1. Sc4GaN2S (P-6m2): r2SCAN C11 253 GPa, C12 68.6 GPa, C13 71.0 GPa, C33 245 GPa, C44 94.4 GPa
2. TaFe6P4 (P-6m2): r2SCAN C11 270 GPa, C12 71.8 GPa, C13 103 GPa, C33 323 GPa, C44 100 GPa
3. C18H36N8O8S2 (P-1): r2SCAN+rVV10 C45 15.7 GPa, C46 -15.7 GPa, C56 -6.4 GPa
4. MnFe3Sb2(PO4)6 (P1): r2SCAN+U C24 -7.9 GPa, C25 -6.5 GPa, C26 5.7 GPa, C34 -23.0 GPa, C35 4.7 GPa, C36 -2.2 GPa
5. CsHIF7 (P-1): r2SCAN C24 0.3 GPa, C25 1.4 GPa, C26 -1.9 GPa, C34 1.3 GPa, C35 0.1 GPa, C36 0.1 GPa
6. Y6As3PS2 (C2/m): r2SCAN C11 197 GPa, C12 31.3 GPa, C13 34.0 GPa, C22 165 GPa, C23 68.9 GPa, C33 159 GPa
7. Ti2Cr2AlC3 MAX phase: r2SCAN C11 398 GPa, C12 86.6 GPa, C13 82.2 GPa, C33 352 GPa, C44 129 GPa
8. CaH4As2O8 (P-1): r2SCAN C24 12.3 GPa, C25 1.4 GPa, C26 1.0 GPa, C34 16.8 GPa, C35 1.0 GPa, C36 8.0 GPa
9. vanadium antimonate (Pnna): r2SCAN (remark: elastically unstable) C11 156 GPa, C12 41.6 GPa, C13 32.6 GPa, C22 197 GPa, C23 58.0 GPa, C33 124 GPa
10. BeSnAsP (I2_12_12_1): r2SCAN C11 122 GPa, C12 50.9 GPa, C13 47.4 GPa, C22 123 GPa, C23 48.0 GPa, C33 122 GPa
11. La3Bi2Te (Immm): r2SCAN+rVV10 C44 18.0 GPa, C55 62.8 GPa, C66 18.3 GPa
12. IrNb3(PO4)6 (R3): r2SCAN C15 2.3 GPa
13. Sc3Ni2Cu3 (P-62m): r2SCAN C11 152 GPa, C12 84.7 GPa, C13 95.8 GPa, C33 119 GPa, C44 47.8 GPa
14. TiI2Cl (Amm2): r2SCAN+U+rVV10 (remark: elastically unstable) C11 51.4 GPa, C12 2.9 GPa, C13 5.7 GPa, C22 19.5 GPa, C23 3.4 GPa, C33 20.8 GPa
15. La2ScAlS6 (P2_1/c): r2SCAN C11 111 GPa, C12 65.3 GPa, C13 56.9 GPa, C22 132 GPa, C23 61.7 GPa, C33 142 GPa
16. Ba2Pt2GaSn3 (Cm): r2SCAN C46 0.2 GPa
17. Gd3BiO7 (P-1): r2SCAN C44 70.1 GPa, C55 72.5 GPa, C66 75.4 GPa, C14 2.8 GPa, C15 -2.1 GPa, C16 -0.3 GPa
18. Y3Ag4AlS8 (C2/m): r2SCAN+rVV10 C11 133 GPa, C12 47.5 GPa, C13 58.7 GPa, C22 123 GPa, C23 44.5 GPa, C33 90.1 GPa
19. Mg2Mn3O8 (C2/m): r2SCAN+U C11 268 GPa, C12 79.1 GPa, C13 117 GPa, C22 318 GPa, C23 93.2 GPa, C33 247 GPa
20. RhCuAg (P4/nmm): r2SCAN C11 261 GPa, C12 101 GPa, C13 133 GPa, C33 183 GPa, C44 71.6 GPa, C66 62.6 GPa
21. PbFeGe3O7(OH)2·H2O (P2_1/m): r2SCAN+U C44 42.2 GPa, C55 44.5 GPa, C66 45.1 GPa, C15 -4.5 GPa, C25 -6.0 GPa, C35 7.9 GPa
22. Sr2MnSnO6 (P4/mmm): r2SCAN+U C11 334 GPa, C12 94.7 GPa, C13 93.3 GPa, C33 327 GPa, C44 104 GPa, C66 107 GPa
23. LaSnGe (Cmcm): r2SCAN C44 26.6 GPa, C55 54.8 GPa, C66 48.2 GPa
24. Sn5Te7 (C2/m): r2SCAN+rVV10 C11 42.7 GPa, C12 28.7 GPa, C13 20.6 GPa, C22 66.5 GPa, C23 22.6 GPa, C33 38.8 GPa